DFT results

Task: estimate the r2SCAN+rVV10 result for initially bare CoSi2(111), ending in a Si-Co-Si trilayer, after adsorbing 0.9 O per nm² (1.10 nm² cell).
Answer: mean Bader charge before the modification (surface Si bonded to 1 O of the added atoms) 0.41 e, mean Bader charge after the modification (surface Si bonded to 1 O of the added atoms) 1.41 e, mean length of the intact back bonds to Co before the modification (surface Si bonded to 1 O of the added atoms) 2.264 Å and mean length of the intact back bonds to Co after the modification (surface Si bonded to 1 O of the added atoms) 2.285 Å

Q: What does r2SCAN+rVV10 give for GaAs (110) surface, bare before adsorption, with 8.9 × 10¹⁴ H atoms/cm² adsorbed (lateral cell area of 1.35 nm²)?
A: The mean Bader charge before the modification (surface As bonded to 1 H of the added atoms) is -0.63 e, the mean Bader charge after the modification (surface As bonded to 1 H of the added atoms) is -0.32 e, the mean length of the intact back bonds to Ga before the modification (surface As bonded to 1 H of the added atoms) is 2.435 Å and the mean length of the intact back bonds to Ga after the modification (surface As bonded to 1 H of the added atoms) is 2.450 Å.